Formula; Space group; Case; Method; Result; experiment
In; No. 166; -; RPBE; calculated electronic band gap 0.00 eV; In (I4/mmm): band gap 0 eV (a metal, no gap)
(1 1 0)-oriented ordered Mg0.6Zn0.4O surface; No. 139; d_slab = 8.6 Å; PBE; conduction band minimum below the vacuum level 2.93 eV; -